the reaction SiH3N(CH3)2* → N(CH3)2* + SiH3* on Si-terminated C54-TiSi2(111) precovered with 10.3 Cl per nm², 1.36 nm² cell
functional: RPBE//rev-vdW-DF2
remark: the surface itself rearranges; the layer rearranges into a lower form than its reference; it may split as it lands; the layer has a lower arrangement that the search missed; the barrier may be too high, as the path starts above the reactants' lowest state; counts from the reactant's rearranged layer; the top may be too high, as its layer is in a higher form than the reactant's; may include a further rebuilding of the surface; DFT didn't follow the whole path; the reactant is unbound in this method, so this means little
activation barrier from the adsorbed reactant: 3.39 eV

the reaction CH3CH2I* → C2H5* + I* on Rh(111) precovered with 1.3 hfac per nm², 1.57 nm² cell, hfac: hexafluoroacetylacetonate
functional: r²SCAN+rVV10//rev-vdW-DF2
remark: the same calculation in rev-vdW-DF2 missed its lab check on clean surfaces' barriers; the slab's lower magnetic state isn't used; further bonds break past the saddle
activation barrier from the adsorbed reactant: 0.33 eV
reverse activation barrier from the separately adsorbed products: 1.73 eV

reaction CH$_{3}$OH* → CH$_{3}$* + OH* on Ru(10-15) precovered with 1.8 PhEt per nm², 1.69 nm² cell, PhEt: ethylbenzene
functional: r²SCAN+rVV10//rev-vdW-DF2
remark: the same calculation in rev-vdW-DF2 missed its lab check on clean surfaces' barriers; only an estimate, as no saddle converged
activation barrier from the adsorbed reactant: 1.65 eV
reverse activation barrier from the separately adsorbed products: 3.19 eV
energy of the transition state relative to the gas-phase reactant: 0.87 eV

the reaction CH3OH* → CH2OH* + H* on Mo(110) precovered with 3.6 PF3 per nm², 1.12 nm² cell
functional: rev-vdW-DF2
remark: this method missed its lab check on clean surfaces' barriers
activation barrier from the adsorbed reactant: 0.76 eV
reverse activation barrier from the separately adsorbed products: 1.20 eV
energy of the transition state less that on the clean surface, both relative to the gas: -0.29 eV

reaction CHCHCHC* → CHCHC* + CH* on Al/Cu-terminated θ-CuAl$_{2}$(101)
functional: rev-vdW-DF2
remark: this method missed its lab check
activation barrier from the adsorbed reactant: 1.44 eV

MoP(PF$_{3}$)$_{4}$* → MoP(PF$_{3}$)$_{3}$* + PF$_{3}$* on the Mo/N-terminated β-Mo$_{2}$N(001) surface
functional: rev-vdW-DF2
remark: this method missed its lab check; a pose with a barely broken bond is lower; the barrier may be too low, as DFT didn't follow the whole path; an earlier saddle may be higher
activation barrier from the adsorbed reactant: 0.13 eV

the reaction Al(iPr-amd)Cl* → AlCl* + iPr-amd* on Al-terminated NiAl(100), iPr-amd: N,N'-diisopropylacetamidinate
functional: rev-vdW-DF2
remark: this method missed its lab check; DFT didn't follow the whole path
activation barrier from the adsorbed reactant: 1.01 eV

reaction SiH3CH3* → CH3* + SiH3* on Ni/Si-terminated NiSi(111) precovered with 1.9 dmap per nm², 1.54 nm² cell, dmap: 1-dimethylamino-2-propoxide
functional: r²SCAN+rVV10//rev-vdW-DF2
remark: the same calculation in rev-vdW-DF2 missed its lab check on clean surfaces' barriers; an adsorbed state may be short-lived; the layer has a lower arrangement that the search missed; a lower path, on which other bonds change too, may exist
activation barrier from the adsorbed reactant: 1.61 eV

the reaction Mo((CH3)3CN)2(N(CH3)2)2* → Mo((CH3)3CN)2(N(CH3)2)* + N(CH3)2* on Mo/Si-terminated tetragonal MoSi2(110)
functional: optB88-vdW//rev-vdW-DF2
remark: the same calculation in rev-vdW-DF2 missed its lab check; only an estimate, as no saddle converged
activation barrier from the adsorbed reactant: 0.56 eV
energy of the transition state relative to the gas-phase reactant: -2.71 eV

H$_{2}$O* decomposition to OH* + H* over Ir(211) in the presence of coadsorbed ethylcyclopentadienyl (EtCp) at 1.6 nm⁻², surface cell area 1.82 nm²
functional: RPBE//rev-vdW-DF2
activation barrier from the adsorbed reactant: 0.49 eV
reverse activation barrier from the separately adsorbed products: 1.17 eV

Al(CH$_{3}$)ClF* → Al(CH$_{3}$)Cl* + F* step on Al-terminated D0₂₃-ZrAl$_{3}$(110)
functional: optB88-vdW//rev-vdW-DF2
remark: the same calculation in rev-vdW-DF2 missed its lab check
activation barrier from the adsorbed reactant: 0.50 eV
energy of the transition state relative to the gas-phase reactant: -1.50 eV

reaction Ru(chd)(CO)3* → Ru(cyclo[CH2CHCHCHCHCH])(CO)3* + H* on Al-terminated RuAl(100) precovered with 1.2 chd per nm², 1.61 nm² cell, chd: 1,3-cyclohexadiene
functional: r²SCAN+rVV10//rev-vdW-DF2
remark: the same calculation in rev-vdW-DF2 missed its lab check on clean surfaces' barriers
activation barrier from the adsorbed reactant: 1.42 eV

reaction Al(CH3)2Cl* → Al(CH3)2* + Cl* on Al-terminated γ-TiAl(110) precovered with 6.6 I per nm², surface cell area 1.37 nm²
functional: rev-vdW-DF2
remark: this method missed its lab check on clean surfaces' barriers; the surface itself rearranges; the layer rearranges into a higher form than its reference, and a lower one may exist; an adsorbed state may be short-lived; may include a further rebuilding of the surface
activation barrier from the adsorbed reactant: 0.69 eV

the reaction HfH(cyclo[CCHCHCHCH])CpCl* → Hf(cyclo[CCHCHCHCH])CpCl* + H* on Hf/N-terminated HfN(100)
functional: rev-vdW-DF2
remark: this method missed its lab check
activation barrier from the adsorbed reactant: 0.78 eV

Si$_{3}$H$_{8}$* → SiH$_{3}$SiH$_{2}$SiH$_{2}$* + H* step on Si-terminated NiSi$_{2}$(111) at a CO precoverage of 7.8 nm⁻², surface cell area 1.15 nm²
functional: r²SCAN+rVV10//rev-vdW-DF2
remark: the same calculation in rev-vdW-DF2 missed its lab check on clean surfaces' barriers; the surface itself rearranges; the layer rearranges into a lower form than its reference; an adsorbed state may be short-lived; the layer has a lower arrangement that the search missed; counts from the reactant's rearranged layer; the top may be too high, as its layer is in a higher form than the reactant's; the layer is metastable
activation barrier from the adsorbed reactant: 0.73 eV

surface reaction SiH$_{3}$CH$_{3}$* → SiH$_{2}$CH$_{3}$* + H* over IrSi(011), Si-terminated, axes b < a < c, with a preadsorbed Si density of 7.6 per nm², surface cell area 1.57 nm²
functional: r²SCAN+rVV10//rev-vdW-DF2
remark: the same calculation in rev-vdW-DF2 missed its lab check on clean surfaces' barriers
activation barrier from the adsorbed reactant: 0.19 eV
reverse activation barrier from the separately adsorbed products: 1.38 eV
energy of the transition state relative to the gas-phase reactant: -0.21 eV